First-principles data

When the reaction OH* + PhPO3H2 → C6H6O3P* + H2O (PhPO3H2 = phenylphosphonic acid) on amorphous SiO2 film surface with an areal OH density of 4.1/nm² (lateral cell area: 1.45 nm²) is calculated with optB88-vdW//r²SCAN+rVV10 (remark: r2SCAN+rVV10 missed its lab check on barriers; one patch of a glass that a learned potential made; the slab has a lower form), the reaction barrier from the adsorbed state is 0.91 eV and the energy of the transition state with respect to the separated reactants is -0.98 eV. When the reaction SiMe3(NHSiMe3) → C6H18NSi2* + H* (by C-H scission; SiMe3(NHSiMe3) = hexamethyldisilazane) on clean molybdenum (110) surface (lateral cell area: 1.12 nm²) is calculated with rev-vdW-DF2//r²SCAN+rVV10 (remark: r2SCAN+rVV10 missed its lab check on barriers), the reaction barrier from the adsorbed state is 0.39 eV and the energy of the transition state with respect to the separated reactants is -0.48 eV. We ran optB88-vdW//r²SCAN+rVV10 on the reaction C3H9Si* + H2 → C3H10Si + H* at a full inhibitor layer of (dimethylamino)trimethylsilane (bound by SiMe3(NMe2) + H* → SiC3H9* + C2H7N; 2.7 per nm²) on amorphous MoO3 with 4.1 × 10¹⁴ OH/cm² (model of Mo native oxide) (lateral cell area: 1.46 nm²) (remark: r2SCAN+rVV10 missed its lab check on layers' densities and losses; one patch of a glass that a learned potential made) and found that its reaction barrier from the adsorbed state is 2.40 eV, its energy of the transition state with respect to the separated reactants is 2.37 eV, its reaction energy from the separated reactants to the adsorbed products is 1.07 eV, its ΔE_rxn (separated reactants → separated products) is 1.74 eV, its ΔE_rxn (separated reactants → separated products, surface annealed) is 1.29 eV and its desorption energy of the gaseous by-product is 0.67 eV. When the etch step *TiF2 + *F → TiF3(g) (the Ti is an adatom, and takes F from the terrace) on Ti(0001) with 3.4 F per nm² on its terrace (1.19 nm² cell) is calculated with r²SCAN+rVV10 (remark: not checked against measurements; a higher saddle may lie on the way; r2SCAN+rVV10's magnetism here may be an artefact; the saddle may be that of another motion), the activation energy is 0.63 eV and the reverse reaction barrier with an intermediate as the initial state is 0.61 eV. When the reaction Si-N + H2O → Si-OH + H-N of one molecule with one Si-N bond in non-crystalline Si4O5N2 (reaction at the bond whose TS lies lowest of those examined) is calculated with rev-vdW-DF2 on r²SCAN+rVV10 geometries (remark: barely checked against measurements; a learned potential made the glass; probably about 0.2 eV too low, to judge by coupled cluster on molecules; the attacked bond doesn't fully break), the reaction barrier measured from the molecule's most stable state beside the bond is 0.62 eV. We ran ωB97M-V//r²SCAN+rVV10 on the reaction SiHCl3(g) → SiHCl2* + Cl* (dissociative adsorption; SiHCl2 goes to the C atom and Cl to the Si atom) at two bonded surface atoms (bare Si and bare C) on otherwise H-covered 4H-SiC(11-20) (1.07 nm² cell) (remark: r2SCAN+rVV10 missed its lab check on barriers) and found that its energy barrier measured from the adsorbed state is 0.10 eV, its E_TS − E(separated reactants) is -0.54 eV, its ΔE‡_rev is 2.12 eV and its max(E_j − E_i) over all states i and later states j of the reaction path is 0.10 eV. When the reaction O-H* + O-WCl4* → (O)2WCl3* + HCl (later ligand exchange; following O-H* + WCl5 → O-WCl4* + HCl; the grafted W is bonded to one O of the surface) on hydroxyl-covered α-Al2O3(0001) surface bearing 15.3 bridging OH groups nm⁻² (1.37 nm² slab cell) is calculated with HSE06-D3(BJ)//r²SCAN+rVV10 (remark: r2SCAN+rVV10 missed its lab check on barriers), the activation energy is 0.74 eV and the barrier for the back reaction of the adsorbed products is 0.56 eV. When the reaction EtOH → OEt* + H* (by O-H scission, with the H going to the surface's N; EtOH = ethanol) on clean (100)-oriented TiN surface (lateral cell area: 1.16 nm²) is calculated with optB88-vdW//r²SCAN+rVV10 (remark: r2SCAN+rVV10 missed its lab check on barriers), the reaction barrier from the adsorbed state is 0.40 eV and the energy of the transition state with respect to the separated reactants is -0.46 eV. We ran rev-vdW-DF2//r²SCAN+rVV10 on the reaction SiH2Cl2(g) → SiHCl2* + H* (dissociative adsorption; SiHCl2 goes to the Si atom and H to the Ge atom) at the two atoms of one dimer (bare Si and bare Ge) on bare Si0.5Ge0.5(001)-2×1 surface, epitaxially strained to silicon (−2.0%) (2.36 nm² slab cell) (remark: r2SCAN+rVV10 missed its lab check on barriers; one random arrangement of the alloy) and found that its energy barrier measured from the adsorbed state is 0.54 eV, its E_TS − E(separated reactants) is 0.09 eV, its ΔE‡_rev is 1.84 eV and its max(E_j − E_i) over all states i and later states j of the reaction path is 0.54 eV. When the reaction B-N + NH3 → B-NH2 + H-N of one molecule with one B-N bond in amorphous sp²-bonded BN (at one 1.5 Å bond picked as typical, with the attacked B bonded to 3 N, and the leaving N to 3 B at angles of 114° and 115° to the bond) is calculated with r²SCAN+rVV10 (remark: barely checked against measurements; the glass is a bond-switching model; other bonds change too; probably about 0.2 eV too low, to judge by coupled cluster on molecules; the highest of 2 saddles; includes the molecule's move from another atom, where it may react more easily), the reaction barrier measured from the molecule's most stable state beside the bond is 1.77 eV. When the reaction Be (adatom) + In (top layer) → Be (top layer) + In (adatom) (an adatom's exchange into the top layer) on clean InP(110) surface (1.47 nm² slab cell) is calculated with HSE06-D3(BJ)//r²SCAN+rVV10 (remark: not checked against measurements), the activation energy is 0.43 eV and the ΔE‡_rev is 1.75 eV. We ran r²SCAN+rVV10 on the etch step (*Ge)2(*GeH)GeF + HF(g) + H2O(g) → (*Ge)2GeF2 + *GeH2 + H2O(g) (HF breaking the Ge-Ge dimer bond, with H2O as the proton's relay) on Ge(100)-(2×1), with one H on each dimer atom (1.28 nm² cell) (remark: this method missed its lab check on barriers) and found that its activation energy E_a with respect to the adsorbed reactant state is 1.23 eV, its energy of the transition state with respect to the infinitely separated reactants is 0.24 eV and its transition-state energy relative to the adsorbed products is 1.26 eV. When the reaction HfCp(NMe2)3 → C11H22HfN3* + H* (by C-H scission; HfCp(NMe2)3 = (cyclopentadienyl)tris(dimethylamido)hafnium) on Ru(0001), with a full layer of H in fcc hollows (1.01 nm² cell) is calculated with r²SCAN+rVV10 (remark: this method missed its lab check on barriers; a lower, reacted state exists), the reaction barrier from the adsorbed state is 1.25 eV. When the reaction Mg(C5H5)2(g) + NH2* → NH(MgC5H5)* + C5H6(g) (exchange with a surface group; the two bonds swap partners) at a surface Ga atom on otherwise clean Al0.25Ga0.75N(10-10) (a neighbouring N bears H, 1.29 nm² cell) is calculated with ωB97M-V//r²SCAN+rVV10 (remark: not checked against measurements; a higher saddle may lie on the way; crowded by its periodic images; one random arrangement of the alloy; the saddle covers only a later part of the step), the forward barrier from the beginning of the reaction path is 1.85 eV, the E_TS − E(separated reactants) is -1.80 eV and the barrier for the back reaction of the adsorbed products is 0.78 eV. When the reaction Ga (second layer) + Si (top layer) → Ga (top layer) + Si (second layer) (direct exchange between the top two layers; the two bonded atoms swap places directly, with no adatom or vacancy to help) on clean Si(001)-2×1, strained by −3.0% in its plane (2.22 nm² cell) is calculated with HSE06-D3(BJ)//r²SCAN+rVV10 (remark: not checked against measurements; its electronic state is in doubt), the reaction barrier starting from an intermediate, E_act is 1.03 eV and the ΔE‡_rev is 1.52 eV. When the etch step SOCl2(g) → Cl (on 3 Mo) + SOCl (near the surface, with no covalent bond to it) (SOCl2 breaking its S-Cl bond) on monolayer MoS2, with one top S in 16 missing (periodic slab with a lateral area of 1.40 nm²) is calculated with HSE06-D3(BJ)//r²SCAN+rVV10 (remark: not checked against measurements; the path was followed in a higher electronic state), the activation energy E_a with respect to the adsorbed reactant state is 0.30 eV, the energy of the transition state with respect to the infinitely separated reactants is -0.26 eV, the backward activation energy E_a,b is 1.39 eV and the overall forward barrier (maximum energy rise between any two states in reaction order) is 0.30 eV. When the reaction HfCp(OMe)3 → Hf(C5H5)(OMe)2* + OMe* (HfCp(OMe)3 = (cyclopentadienyl)trimethoxohafnium) on bare Co(0001) (0.84 nm² cell) is calculated with rev-vdW-DF2//r²SCAN+rVV10 (remark: r2SCAN+rVV10 missed its lab check on barriers; crowded by its periodic images), the reaction barrier from the adsorbed state is 0.37 eV and the energy of the transition state with respect to the separated reactants is -1.16 eV. We ran HSE06-D3(BJ)//r²SCAN+rVV10 with a CCSD(T) cluster correction on the etch step (*Si)SiH3 + *Si-H → *Si-*Si + SiH4(g), where the two that stay were already bonded before the step (SiH4 leaving, with a neighbour's H; once the site has reacted with 2 H2) on Si(100)-(2×1), with one H on each dimer atom (1.18 nm² cell) (remark: r2SCAN+rVV10 missed its lab check on barriers; a lower path may exist) and found that its activation energy is 2.17 eV and its E_TS − E_products(ads) is 0.42 eV. When the reaction Si-O + NH3 → Si-NH2 + H-O of one molecule with one Si-O bond in Si40O70 model of amorphous SiOₓ with x = 1.75 (reaction at the bond whose TS lies lowest of those examined) is calculated with PBE0-D3(BJ) on r²SCAN+rVV10 geometries (remark: barely checked against measurements; the glass is a bond-switching model; probably about 0.2 eV too low, to judge by coupled cluster on molecules), the reaction barrier measured from the molecule's most stable state beside the bond is 1.00 eV. When the reaction Ti-O + H2O → Ti-OH + H-O of one molecule with one Ti-O bond in non-crystalline TiO2 (reaction at the bond whose TS lies lowest of those examined) is calculated with rev-vdW-DF2 on r²SCAN+rVV10 geometries (remark: barely checked against measurements; a learned potential made the glass; probably about 0.2 eV too low, to judge by coupled cluster on molecules; the search is unsure in glasses with a metal; the attacked bond doesn't fully break), the reaction barrier measured from the molecule's most stable state beside the bond is 0.61 eV. We ran HSE06-D3(BJ)//r²SCAN+rVV10 with a ωB97M-V cluster correction on the etch step (*N)3Si(NH2) + HF(g) + NH3(g) → (*N)3SiF + NH3(g) + NH3(g) (HF replacing NH2, with NH3 as the proton's relay) on (10-10) surface of β-Si3N4 terminated by NH2 (4.5 nm⁻²) and NH (4.5 nm⁻²) (periodic slab with a lateral area of 1.32 nm²) (remark: r2SCAN+rVV10 missed its lab check on barriers) and found that its activation barrier (from an intermediate) is 0.77 eV, its energy of the transition state with respect to the infinitely separated reactants is -0.57 eV, its transition-state energy relative to the adsorbed products is 1.10 eV and its overall E_a (max. rise from any state to a later one, incl. desorption) is 0.77 eV. When the reaction Cl* + H* → HCl(g) (recombinative desorption) at the two atoms of one dimer (In-Cl and P-H) on otherwise bare InP(001)(2×4) mixed-dimer surface (2.77 nm² slab cell) is calculated with rev-vdW-DF2//r²SCAN+rVV10 (remark: r2SCAN+rVV10 missed its lab check on barriers; no saddle was found), the activation energy is 1.39 eV. We ran RPBE//r²SCAN+rVV10 on the ligand transfer F* + AlCl(CH3)2 → CH3* + AlFCl(CH3), which hands CH3 to a top In atom (originally bonded to 6 F) on InF3(01-12) (1.17 nm² cell) (remark: r2SCAN+rVV10 missed its lab check on barriers) and found that its energy barrier from the adsorbed state is 0.68 eV, its E_TS − E_separated reactants is -0.52 eV, its E_TS − E_products(ads) is 0.37 eV and its overall activation barrier including product desorption (maximum energy increase from any state to a subsequent one) is 0.72 eV. We ran r²SCAN+rVV10 on the reaction WCl5 → WCl5* (between the inhibitors) at a full inhibitor layer of butanethiol (bound by BuSH → C4H9* + S* + ½ H2; 2.7 per nm²) on clean tungsten (110) surface (lateral cell area: 1.48 nm²) (remark: not checked against measurements; the adsorbed precursor is ionized, so this holds only at about one per cell; the inhibitors move aside, over an unknown barrier; the top may be a constrained point on the way into the layer) and found that its reaction barrier from the adsorbed state is 0.21 eV. We ran r²SCAN+rVV10 on the etch step *TaBr3 + *Br → TaBr4(g) (the Ta is an adatom, and takes Br from the terrace) on Br-covered Ta(110) (3.3 Br atoms per nm² on the terrace) (lateral cell area of 1.23 nm²) (remark: not checked against measurements; a lower path may exist; a structure isn't fully relaxed; its electronic state is in doubt; the saddle may be that of another motion) and found that its activation energy is 0.74 eV and its E_TS − E_products(ads) is 0.19 eV. We ran RPBE//r²SCAN+rVV10 on the reaction Ni(CO)4 → Ni(CO)3* + CO* (dissociative adsorption) on bare Ir(111) (1.02 nm² cell) (remark: r2SCAN+rVV10 missed its lab check on barriers) and found that its energy barrier measured from the adsorbed state is 0.02 eV, its E_TS − E(separated reactants) is -1.84 eV and its ΔE‡_rev is 0.53 eV. When the reaction C4H12NSi* + H2O → C4H13NOSi + H* at a full inhibitor layer of bis(dimethylamino)dimethylsilane (bound by SiMe2(NMe2)2 + H* → SiC4H12N* + C2H7N; 1.7 per nm²) on amorphous HfO2 film surface with an areal OH density of 6.7/nm² (lateral cell area: 1.19 nm²) is calculated with r²SCAN+rVV10 (remark: this method missed its lab check on layers' densities and losses; one patch of a glass that a learned potential made; the saddle covers only part of the step), the reaction barrier from the adsorbed state is 1.43 eV and the energy of the transition state with respect to the separated reactants is 0.81 eV. When the ligand transfer Cl* + Al(CH3)3 → CH3* + AlCl(CH3)2, which hands CH3 to a top Zn atom (originally bonded to 4 Cl) on δ-ZnCl2(100) surface (lateral cell area of 1.82 nm²) is calculated with rev-vdW-DF2//r²SCAN+rVV10 (remark: r2SCAN+rVV10 missed its lab check on barriers), the energy barrier from the adsorbed state is 0.38 eV, the E_TS − E_separated reactants is -0.06 eV, the reverse reaction barrier with an intermediate as the initial state is 0.05 eV and the overall activation barrier including product desorption (maximum energy increase from any state to a subsequent one) is 0.76 eV. When the reaction H2(g) → H* + H* (dissociative adsorption) at the two atoms of one dimer (bare As and bare As) on clean GaAs(001)-β2(2×4) (the dimer is a top one, 2.55 nm² cell) is calculated with rev-vdW-DF2//r²SCAN+rVV10 (remark: r2SCAN+rVV10 missed its lab check on barriers), the energy barrier measured from the adsorbed state is 2.44 eV, the E_TS − E(separated reactants) is 2.38 eV, the ΔE‡_rev is 1.35 eV and the max(E_j − E_i) over all states i and later states j of the reaction path is 2.44 eV. When the ligand transfer F* + AlCl(CH3)2 → CH3* + AlFCl(CH3), which hands CH3 to a top Ga atom (originally bonded to 5 F) on GaF3(01-12) at its fivefold site (2.01 nm² cell) is calculated with HSE06-D3(BJ)//r²SCAN+rVV10 (remark: r2SCAN+rVV10 missed its lab check on barriers), the energy barrier from the adsorbed state is 0.46 eV, the E_TS − E_separated reactants is -1.75 eV, the E_TS − E_products(ads) is 0.77 eV and the overall activation barrier including product desorption (maximum energy increase from any state to a subsequent one) is 2.16 eV. When the etch step *Re + *F → ReF(g) (the Re is an adatom, and takes F from the terrace) on F-covered Re(0001) (1.0 F atoms per nm² on the terrace) (lateral cell area of 1.05 nm²) is calculated with r²SCAN+rVV10 (remark: not checked against measurements; a higher saddle may lie on the way), the activation energy is 0.44 eV and the E_TS − E_products(ads) is 1.41 eV. We ran ωB97M-V//r²SCAN+rVV10 on the ligand transfer F* + Hhfac → hfac* + HF, which hands hfac to a top Ga atom (originally bonded to 3 F and 2 O) on fluorinated β-Ga2O3(010), with 11.6 F per nm² (1.37 nm² cell) (remark: r2SCAN+rVV10 missed its lab check on barriers; a lower path may exist; the surface is metastable, as it has a lower form) and found that its energy barrier from the adsorbed state is 0.75 eV, its E_TS − E_separated reactants is -0.68 eV, its E_TS − E_products(ads) is 0.67 eV and its overall activation barrier including product desorption (maximum energy increase from any state to a subsequent one) is 0.86 eV.